First-principles data

MACE-MPA-0 (machine-learned potential) predicts that MnGe3Se3Te (P4/mmm) (remark: not the ground state) has a bulk modulus of 61 GPa.
SevenNet-l3i5 (machine-learned potential) gives Ga6As2PSb3 (P31m) (lattice fixed to that of Al6As2PSb3) a lowest optical phonon at the zone centre (negative if imaginary) of 59.41 cm⁻¹.
GFN1-xTB (tight binding) gives SnGe (R3m) (+1% isotropic strain within the (0001) plane) a volume of 28.8 Å³ per atom.
PBE+D3(BJ) gives Pt4SSe4Te3 (P3m1) (-1.5% isotropic strain within the (0001) plane) (remark: doubtful: the average over energy may be far from the value at the Fermi level itself, and can even change the other way) a density of states within about 0.4 eV of the Fermi level of 0.343 states/eV per atom.
optB86b-vdW gives copper manganese antimonide (F-43m) (lattice fixed to that of MnPtSb) a net magnetic moment of 1.48 μB per atom.
DFT-r2SCAN predicts that Ta3Nb2C5 (C2/m) (+2% uniaxial strain parallel to [010]) has a lattice constant a of 10.44 Å, a lattice constant b of 3.224 Å, a lattice constant c of 7.708 Å, a density of 11.58 g/cm³, a mean distance to the nearest neighbour of 2.222 Å and a shortest distance from C to its first shell of neighbours of 2.208 Å.
GFN1-xTB (tight binding) gives titanium monosulfide (P-6m2) a density of states within about 0.2 eV of the Fermi level of 2.015 states/eV per atom and a mean Fermi velocity of 0.614 10⁵ m/s.
r2SCAN+D3(BJ)-ATM predicts that K3TaO8 (I-42m) (-0.75% isotropic strain within the (001) plane) has a lowest optical phonon at the zone centre (negative if imaginary) of 45.97 cm⁻¹, a mean electronic relative permittivity of 2.642, a long-wavelength refractive index (mean over directions) of 1.625 and a birefringence (extraordinary less ordinary index) of 0.023.